Calculated properties

HSE06+D3(BJ) predicts that a two-dimensional structure of ScHfTe4 (space group P2/m, monoclinic) (1L) has a theoretical band gap of 0.00 eV. WC predicts that PbTaNbV2O11 (space group R3m, rhombohedral) has a theoretical band gap of 2.43 eV. PBEsol+DMFT gives Sc3Ru3Ge2Si (space group P-62m, hexagonal) a theoretical band gap of 0.00 eV. vdW-DF predicts that the (10-10) facet of Cd6Se5Te (space group P31m, trigonal) (19.6-Å-thick slab) has a theoretical band gap of 1.19 eV.